DFT results

the Σ13 (320)[001] symmetric tilt grain boundary in diamond-cubic Ge
functional: r2SCAN meta-GGA
remark: not checked against measurements
γGB: 0.548 J/m2
BFV (boundary free volume per unit area): 0.02 angstrom

the Σ7 (321)[-111] symmetric tilt grain boundary in rock-salt TiC
functional: GGA-PBEsol
remark: not checked against measurements
γGB: 2.500 J/m2

8.9° [111] asymmetric tilt grain boundary (0 1 -1)/(1 5 -6) in fcc Rh
functional: RPBE
remark: not checked against measurements; a lower structure may exist
γGB: 1.03 J/m2

the (312) twin boundary in C11b WSi2
functional: r2SCAN meta-GGA
remark: not checked against measurements
γGB: 2.113 J/m2
area-normalized excess volume: 0.36 angstrom

Σ11 (332)[1-10] symmetric tilt grain boundary in bcc Mo
functional: r2SCAN meta-GGA
remark: this method missed its lab check
γGB: 1.934 J/m2
area-normalized excess volume: 0.22 angstrom

rock-salt HfN Σ3 (55-1)/(117)[1-10] asymmetric tilt grain boundary
functional: RPBE
remark: not checked against measurements
γGB: 0.965 J/m2

Σ3 (112)[1-10] symmetric tilt grain boundary (coherent twin) in bcc V
functional: r2SCAN meta-GGA
remark: this method missed its lab check
γGB: 0.2 J/m2
area-normalized excess volume: 0.14 angstrom

(-3 0 1)/(-5 -1 8) asymmetric GB (θ = 50°) of MoSi2 (C11b)
functional: GGA-PBEsol
remark: not checked against measurements
γGB: 2.39 J/m2

Σ3 (112)[1-10] symmetric tilt grain boundary in CsCl-type RuAl
functional: RPBE
remark: not checked against measurements
γGB: 0.557 J/m2

the (30-31) twin boundary in WC-type TaN
functional: RPBE
remark: not checked against measurements
γGB: 2.079 J/m2

Σ59 (553)[1-10] symmetric tilt grain boundary in rock-salt ZrN
functional: GGA-PBEsol
remark: not checked against measurements
γGB: 2.450 J/m2

[001] asymmetric tilt Σ5 (670)/(9-20) GB of fcc-Al
functional: RPBE
remark: the same calculation in r2SCAN missed its lab check
γGB: 0.524 J/m2

Σ17 (223)[1-10] symmetric tilt grain boundary in bcc W
functional: r2SCAN meta-GGA
remark: this method missed its lab check
γGB: 2.442 J/m2
area-normalized excess volume: 0.23 angstrom

Σ33(554)[1-10] symmetric tilt boundary in a bcc Nb bicrystal
functional: GGA-PBEsol
remark: the same calculation in r2SCAN missed its lab check
γGB: 1.340 J/m2

(10-13)[1-210] symmetric tilt grain boundary in AlB2-type TiB2
functional: r2SCAN meta-GGA
remark: not checked against measurements
γGB: 2.694 J/m2
area-normalized excess volume: 0.30 angstrom

Σ53 (6-41)[11-2] symmetric tilt grain boundary in CsCl-type RhAl
functional: GGA-PBEsol
remark: not checked against measurements
γGB: 1.650 J/m2